γ′-Ni3Al (space group Pm-3m) by r2SCAN meta-GGA → mean phonon frequency (Ni) 208 cm-1, mean phonon frequency (Al) 299 cm-1